Computed values

According to r²SCAN, interstitial Ru in amorphous Ru70Ta30 (inserted into the largest voids, then relaxed, average over sites) (remark: not checked against measurements; a learned potential made the glass) has a solution energy (against bulk Ru) of 0.16 eV. According to r²SCAN, a Ga atom (bonded to 5 O; to 4 O without the defect; 3.44 Å from the defect) at an O vacancy (charge +2; the missing O was bonded to 2 In and 2 Ga; nearest metals In at 2.2 Å, Ga at 2.4 Å, In at 2.5 Å, Ga at 2.6 Å and Ga at 3.4 Å) in a-InGaO (In:Ga = 3:1) (remark: not checked against measurements; a learned potential made the glass; includes a lasting rearrangement of the glass; without the cell's charged background, about 0.2 eV higher per unit of positive charge; with the core hole its sign may differ) has an initial-state Ga 1s binding-energy shift (relative to its element's mean in the defect-free film) of -0.10 eV and an initial-state Ga 1s binding-energy shift (relative to the same atom without the defect) of -0.10 eV. At the PBE0-D3(BJ)//ωB97X-D3(BJ) level, the dissociative attachment process e + MoO2Cl(OH) → O + MoOCl(OH)⁻ in the gas phase (remark: not checked against measurements) shows a thermochemical threshold energy at 0 K of 4.57 eV. According to r²SCAN, an H atom (neighbours Zn at 1.57 Å (which has 3 O), In at 2.09 Å (6 O); nearest O at 2.26 and 2.45 Å) at an O vacancy holding one H (charge -1; as H on metal; the missing O was bonded to 1 In and 3 Zn; nearest metals In at 1.4 Å, Zn at 1.8 Å, Zn at 2.1 Å, Zn at 2.7 Å and Zn at 3.3 Å) in a-InZnO (In:Zn = 1:3) (remark: such values missed their lab check, which had only other elements; a learned potential made the glass; it may ionize in a larger cell; metals trap two of the electrons, and in HSE06 such forms are almost never as stable as charge +1) has a quadrupole coupling C_Q of ²H of 0.065 MHz and a field-gradient asymmetry η of 0.32. According to PBE0-D3(BJ)/SMD//B3LYP-D4, Ga–Sb bond oxidation in Ga(OH)2(H2O)-SbH2 (GaSb cluster model) by aqueous H2O2 (3 more waters included explicitly, 1 mol dm⁻³ etchant, oxidation proceeds stepwise) (remark: this method missed its lab check; includes the metal's uptake of water; the metal may hold too few waters) has a Gibbs energy of the reactant complex relative to the separated reactants (25 °C) of -10.3 kJ/mol, a Gibbs energy of the first transition state relative to the separated reactants (Ga-O forms and H transfer, 25 °C) of 57.9 kJ/mol, a Gibbs energy of the intermediate relative to the separated reactants (with the bond whole and a new group other than water on the metal, 25 °C) of -6.0 kJ/mol, a Gibbs energy of the second transition state relative to the separated reactants (Ga-O forms, Sb-O forms, Ga-Sb breaks and O-O breaks, 25 °C) of 84.4 kJ/mol and a Gibbs energy of the product complex relative to the separated reactants (25 °C) of -335.3 kJ/mol. At the PBEsol ΔSCF on HSE06 geometries level, a Si atom (bonded to 4 Si at 2.32 to 2.38 Å; 1.8 Å into the Si from the Si/SiO2 interface at the channel's lower face) in a stack of ZrO2 on SiO2/Si(001) (remark: atoms' shifts narrowly missed their lab check; one small model of the interface; the frozen core made Si's shifts 12% too large in test molecules) shows a core-level Si 2p binding-energy shift (relative to the mean line inside the Si) of -0.16 eV, an initial-state part of the Si 2p shift (relative to the mean line inside the Si) of -0.26 eV and a final-state (screening) part of the Si 2p shift (relative to the mean line inside the Si) of 0.10 eV. According to PBEsol + Boltzmann transport with a constant relaxation time, Hf5Pd9P7 (Amm2) (r2SCAN-relaxed structure, a < c < b) (remark: the same calculation in r2SCAN missed its lab check on Hall coefficients for a constant mean free path; so anisotropic that a polycrystal's value can lie far from the mean) has an ordinary weak-field Hall coefficient at 295 K (negative if electron-like) (field along a) of -23.6 ×10⁻¹⁰ m³/C, an ordinary weak-field Hall coefficient at 295 K (negative if electron-like) (field along b) of 1.36 ×10⁻¹⁰ m³/C, an ordinary weak-field Hall coefficient at 295 K (negative if electron-like) (field along c) of 23.0 ×10⁻¹⁰ m³/C and an ordinary weak-field Hall coefficient at 295 K (negative if electron-like) (averaged over directions) of 0.264 ×10⁻¹⁰ m³/C. According to HSE, the (Mg(Al)–H(i)) defect complex in alpha-Al2O3 (R-3c) (charge -1, spin 1/2, about C3 symmetry, nucleus: O with 3 Al at 1.82 to 1.91 Å and 1 Mg at 1.99 Å, 2.1 Å from the atom with the most spin, mean of 3 alike) (remark: this charge is never the stable one; the sign means little, as η is near 1) has a quadrupole coupling eQVzz/h of ¹⁷O of 2.19 MHz and a field-gradient asymmetry η of 0.93. At the harmonic transition-state theory on rev-vdW-DF2 level, the reaction Ru(dmbd)(CO)3* → Ru(CH3C(CH)C(CH2)CH3)(CO)3* + H* on Ru(0001) precovered with 7.5 H per nm² (1.59 nm² cell, dmbd: 2,3-dimethylbutadiene) (remark: this method missed its lab check on clean surfaces' barriers; a ligand is bound by another atom than usual; DFT didn't follow the whole path; may be too fast, as any rise to the separated fragments isn't counted) shows a log10 of the forward rate constant in s⁻¹ (200 °C) of 10.7, a log10 of the forward rate constant in s⁻¹ (300 °C) of 11.2 and a log10 of the forward rate constant in s⁻¹ (400 °C) of 11.6. At the r²SCAN on r²SCAN+rVV10 geometries level, a surface W atom (bonded to 10 W, and to C of the adsorbate; level with the adsorbate-free surface's top heavy atom) beside intact adsorbed 1,2,4-triazole on pristine W(110) (areal coverage of 0.88 per square nanometer) shows a Bader charge of W (ground state) of 0.14 e and a Bader charge of W (with the core hole, counting its charge) of -0.45 e. According to GGA-PBEsol, Pt(Ti) in alpha-Ti (remark: this method missed its lab check) has a change in formation energy at a hydrostatic volume change of -1.5% of -46 meV, a change in formation energy at a hydrostatic volume change of +1.5% of 47 meV, a change in formation energy at -2% biaxial strain in the (001) plane of -87 meV, a change in formation energy at +2% biaxial strain in the (001) plane of 68 meV, a change in formation energy at -1% strain under uniaxial stress along [100] of -18 meV and a change in formation energy at +1% strain under uniaxial stress along [100] of 6 meV. According to HSE, Al(Nb) in ferroelectric LiNbO3 (R3c) (remark: the host's gap is unsure) has a transition level above valence band (+4/+3) of 1.23 eV and a transition level below conduction band (+4/+3) of 4.00 eV.